DFT results

[HSE06 hybrid DFT] Li2NiCuO4 (P2/m), Pt dopant on a Ni site (PtNi), 1 in every 4 substituted: D(E) averaged from about 0.4 eV below to about 0.4 eV above EF = 0.115 states/eV per atom
[r2SCAN+SOC] MgAg2TeSe4 (Imma), In substituting for Mg, 1 in 4: D(E) averaged from about 0.4 eV below to about 0.4 eV above EF = 0.175 states/eV per atom
[r2SCAN meta-GGA] TaNb14Sb (P4/mmm): D(E) averaged from about 0.4 eV below to about 0.4 eV above EF = 1.104 states/eV per atom
[HSE06 hybrid DFT] Nb2Cr (I4/mmm), neutral O interstitial (O_i), 27-atom supercell: D(E) averaged from about 0.4 eV below to about 0.4 eV above EF = 0.691 states/eV per atom
[r2SCAN meta-GGA] MgHfBi (I4/mmm): D(E) averaged from about 0.4 eV below to about 0.4 eV above EF = 0.413 states/eV per atom
[BEEF-vdW] MoCu3Se4 (P-43m), Cl dopant on a Se site (ClSe), 1 in every 16 substituted: D(E) averaged from about 0.4 eV below to about 0.4 eV above EF = 0.713 states/eV per atom
[MS-PBEl] Sr5Ag2In (Fmmm), neutral Sr vacancy (4-fold site), 32-atom cell: D(E) averaged from about 0.4 eV below to about 0.4 eV above EF = 0.734 states/eV per atom
[GGA-PBEsol] La3YSb4 (Cmmm): D(E) averaged from about 0.4 eV below to about 0.4 eV above EF = 0.198 states/eV per atom
[HSE06 hybrid DFT] TaRu3 (R-3m): D(E) averaged from about 0.4 eV below to about 0.4 eV above EF = 0.841 states/eV per atom
[GGA-PBEsol] ordered BaMg0.5Zn1.5Si2 (P-4m2), Li dopant on a Zn site (LiZn) (4-fold site), 1 in every 12 substituted: D(E) averaged from about 0.4 eV below to about 0.4 eV above EF = 0.273 states/eV per atom
[GGA-PBEsol] Hf2Ti3VN6 (Pm), O dopant on a N site (O_N) (next to 2 Hf, 2 Ti and 2 V), 1 in every 12 substituted (remark: doubtful: two programs disagree under PBEsol): D(E) averaged from about 0.4 eV below to about 0.4 eV above EF = 0.469 states/eV per atom, total spin moment ms of the cell = 0.228 Bohr magnetons, highest spin magnetic moment among all atomic sites = 1.012 Bohr magnetons
[DFT-LDA] Fe4Pt2Pd5Ni5 (Cm): D(E) averaged from about 0.4 eV below to about 0.4 eV above EF = 0.977 states/eV per atom, spin polarisation near the Fermi level = -56.19 %, highest spin magnetic moment among all atomic sites = 3.025 Bohr magnetons
[HSE06 hybrid DFT] SrCoSi (P4/nmm), neutral Si-on-Co antisite, 24-atom cell: D(E) averaged from about 0.4 eV below to about 0.4 eV above EF = 0.351 states/eV per atom
[GAM] Nb3Mo2Ru (Cmmm): D(E) averaged from about 0.4 eV below to about 0.4 eV above EF = 0.584 states/eV per atom
[r2SCAN meta-GGA] Ta10Ge5Si (I422), Ga substituting for Ge (9-fold site), 5% Ga: D(E) averaged from about 0.4 eV below to about 0.4 eV above EF = 0.347 states/eV per atom
[HSE06+D3(BJ)] TaW3S2Se6 (P-6m2): D(E) averaged from about 0.4 eV below to about 0.4 eV above EF = 0.139 states/eV per atom, G_Hill = 51.15 GPa, VRH Young's modulus = 123.9 GPa, elastic constant C11 = 230.0 GPa, elastic constant C12 = 55.87 GPa, elastic constant C13 = 13.65 GPa